Calculated properties

Cr2 Cs1 P2 [I4/mmm] | PET-OMat-S (machine-learned potential) (remark: without LO-TO splitting) | highest phonon wavenumber at q = 0 (without LO–TO splitting) 369 cm⁻¹
Mo1 Re1 Se4 [P-6m2] | PBE+D3(BJ) | density of electronic states g(E) within roughly 0.2 eV on either side of the Fermi level 0.546 states/eV per atom
TiMo3Se4Te4 [P3m1] | PBE+D3(BJ) | crystallographic density D_x 7.294 g/cm^3 | average nearest-neighbor distance ⟨d_NN⟩ 2.612 angstrom | lattice parameter a 3.408 angstrom | unit cell dimension c 26.30 angstrom | average Ti-site bond length (6 nearest neighbors) 2.642 angstrom
Nb1 Sc1 Si2 [Pmn2_1], -1.2% biaxial strain in the (010) plane | PBEsol | minimum optical phonon frequency ω_min at the Γ point (imaginary modes negative) 158.6 cm⁻¹
ordered Ti0.5Hf0.5Ge [P-6m2] | PBE | total DOS at the Fermi energy 0.763 states/eV per atom | average band velocity magnitude at E_F 4.073 10⁵ m/s
I1 La1 S4 Sc2 [P4/mmm], -2% uniaxial strain along [100] | HSE03 | calculated VBM–CBM gap 1.33 eV
ordered Mg0.5Zn0.5Se [Cm], +2.4% uniaxial strain along [001] | LDA | calculated smallest valence-to-conduction band gap at the same k-point 1.564 eV
Pb1 S2 Sb1 [P6_3/mmc] | PBE (remark: doubtful: it includes the strain energy of another functional's geometry) | formation energy per atom -0.05 eV atom⁻¹
CdHgCa2S4 [P3m1] | PBE | B_0 43 GPa
Bi3 Sb1 Se6 [R3m] | SevenNet-0+D3(BJ) (machine-learned potential) | arithmetic mean of the Voigt and Reuss shear moduli 15.18 GPa | Young's modulus (Voigt–Reuss–Hill average) 41.10 GPa | elastic stiffness c11 70.36 GPa | elastic stiffness c12 34.76 GPa | elastic stiffness c13 36.31 GPa | elastic stiffness c33 65.20 GPa
Cd2 Cl6 Zn1, nanosheet | WC | ionization potential (IP) 7.98 eV
C1 Hf6 N5 [P-3m1], -0.5% uniaxial strain along [1-100] | LDA | density of electronic states g(E) within roughly 0.4 eV on either side of the Fermi level 0.276 states/eV per atom
Ga1 In1 O3 [R3c], -1% biaxial strain in the (10-10) plane | PBEsol | m_e* 0.18 m₀
As2 Ca1 Hf1 [R-3m] | PBEsol | lattice parameter a 3.888 angstrom | unit cell dimension c 20.17 angstrom | crystallographic density D_x 6.952 g/cm^3 | average nearest-neighbor distance ⟨d_NN⟩ 2.758 angstrom | shortest bond length from Ca to its first coordination sphere 2.907 angstrom | maximum distance from Ca to its first-shell neighbors 2.907 angstrom
Ba2 O1 S1 [R-3m], +2% biaxial strain in the (0001) plane, other dimensions held | PBEsol | calculated smallest valence-to-conduction band gap at the same k-point 2.088 eV
FeB-type TiSi [Pnma], -3% uniaxial strain along [100] | PBE | calculated VBM–CBM gap 0.00 eV; vs experimental value: unstrained TiSi (Pnma): band gap 0 eV (metallic, no gap)
Li1 Mg6 Mn1 O8 [P4/mmm] | PBEsol | density of electronic states g(E) within roughly 0.4 eV on either side of the Fermi level 0.046 states/eV per atom | spin polarization near the Fermi level 46.47 % | highest spin magnetic moment among all atomic sites 3.165 Bohr magnetons
Hf1 Nb1 O8 Zr2 [P-4m2] | MACE-MPA-0 (machine-learned potential) | V/N 11.4 Å³ per atom
Co3 Ni1 [P2/m], +1.5% uniaxial strain along [001] | PBEsol | maximum distance from Ni to its first-shell neighbors 2.479 angstrom | average lateral strain -0.320 %
ordered Cd0.5Mg0.5F2 [Cmmm] | PBE+U | calculated VBM–CBM gap 4.08 eV
As1 Cs2 I6 Li1 [P4/mmm], +3% biaxial strain in the (001) plane | PET-MAD-S 1.6 (machine-learned potential) | V/N 42.0 Å³ per atom
sulvanite-type Cu3TaTe4 | PBEsol | minimum optical phonon frequency ω_min at the Γ point (imaginary modes negative) 64.41 cm⁻¹
ordered Ta0.5Nb0.5N [P-6] | SevenNet-0 (machine-learned potential) | arithmetic mean of the Voigt and Reuss shear moduli 76.54 GPa | Young's modulus (Voigt–Reuss–Hill average) 210.8 GPa | elastic stiffness c11 335.7 GPa | elastic stiffness c12 246.3 GPa | elastic stiffness c13 231.1 GPa | elastic stiffness c33 518.3 GPa
rhombohedral Bi2Se3 [R-3m], +1.6% biaxial strain in the (0001) plane, other dimensions held | PBE+D3(BJ) | average nearest-neighbor distance ⟨d_NN⟩ 2.924 angstrom | shortest bond length from Se to its first coordination sphere 2.882 angstrom | maximum distance from Se to its first-shell neighbors 3.091 angstrom
As1 Li1 O5 V1 [Pnma] | PBE+U | magnetic moment per atom 0.12 μB/atom
Al2 Sc1 [Fd-3m], on the lattice of YAl2 | PBE | average nearest-neighbor distance ⟨d_NN⟩ 2.944 angstrom | average Sc-site bond length (16 nearest neighbors) 3.301 angstrom
ordered GaP0.6As0.4 [R3m], -1.2% biaxial strain in the (0001) plane | PBE | m_e* 0.07 m₀
Al1 B1 Ga2 P4 [Pm], -4.5% biaxial strain in the (001) plane | RPBE (remark: doubtful: so small a gap may close between the k-points) | calculated VBM–CBM gap 0.02 eV
Nb1 Si8 Ti2 Zr1 [Pm], +2% uniaxial strain along [100] | r²SCAN | V/N 15.1 Å³ per atom
GaAl2PAs2 [I-4m2], +3% biaxial strain in the (001) plane | PBE+D3(BJ) (remark: without LO-TO splitting) | highest phonon wavenumber at q = 0 (without LO–TO splitting) 398 cm⁻¹
ZrV2W3 [Cmmm] | SevenNet-l3i5 (machine-learned potential) (remark: without LO-TO splitting) | highest phonon wavenumber at q = 0 (without LO–TO splitting) 285 cm⁻¹
SnGe3O8 [C2/m], +1% uniaxial strain along [001], other dimensions held | PBEsol | m_e* 0.22 m₀